First-principles data

Cu2 Pd1 Te4 (Imma)
functional: r²SCAN
R(450 nm): 56 %
R(550 nm): 62 %
R(633 nm): 58 %
R(650 nm): 59 %

VCuGe2 (P4/nmm)
functional: r²SCAN
R(450 nm): 49 %
R(550 nm): 56 %
R(633 nm): 56 %
R(650 nm): 57 %

Au3 Ni2 Zn4 (C2/m)
functional: r²SCAN
R(450 nm): 56 %
R(550 nm): 56 %
R(633 nm): 62 %
R(650 nm): 63 %

Co1 N2 Se2 (C2/m)
functional: r²SCAN+rVV10
R(450 nm): 39 %
R(550 nm): 39 %
R(633 nm): 38 %
R(650 nm): 39 %

PtGeTe4 (C2/m)
functional: r²SCAN+rVV10
R(450 nm): 63 %
R(550 nm): 65 %
R(633 nm): 66 %
R(650 nm): 65 %

Al7 Hf3 (C2/m)
functional: r²SCAN
R(450 nm): 54 %
R(550 nm): 58 %
R(633 nm): 55 %
R(650 nm): 55 %

In1 La1 Pd1 Zn2 (Imm2)
functional: r²SCAN
R(450 nm): 48 %
R(550 nm): 57 %
R(633 nm): 54 %
R(650 nm): 55 %

Ca2 Ga5 Pd1 (Cmcm)
functional: r²SCAN
R(450 nm): 60 %
R(550 nm): 62 %
R(633 nm): 62 %
R(650 nm): 63 %

ordered Ca4As0.5P2.5 (I-4)
functional: r²SCAN
R(450 nm): 32 %
R(550 nm): 20 %
R(633 nm): 14 %
R(650 nm): 13 %

Au1 S4 Sc6 (Cmcm)
functional: r²SCAN
R(450 nm): 37 %
R(550 nm): 48 %
R(633 nm): 55 %
R(650 nm): 56 %

Ga2 Ge1 Si1 Sr3 (Imm2)
functional: r²SCAN
R(450 nm): 46 %
R(550 nm): 43 %
R(633 nm): 41 %
R(650 nm): 40 %

La4Si3 (I-43d)
functional: r²SCAN
R(450 nm): 45 %
R(550 nm): 46 %
R(633 nm): 44 %
R(650 nm): 44 %